DFT results

At the vdW-DF2 level, Eu3S4 (I-43d) shows a lattice constant a of 8.838 Å. Measurements on Eu3S4 (I-43d) find a = 8.533 Å (Th3P4 type).